First-principles data

intermetallic Ni₃Ga₄ (001) surface in #12, 13.7 Å thick film by DFT (PBE) (remark: doubtful: it includes the strain energy of another functional's geometry) → γ_surf 1.08 J m⁻²
ordered SnS₀.₅Te₀.₅ in #166, Bi_{Sn}, 1 in every 14 substituted by DFT (PBEsol) → substitution energy 0.70 eV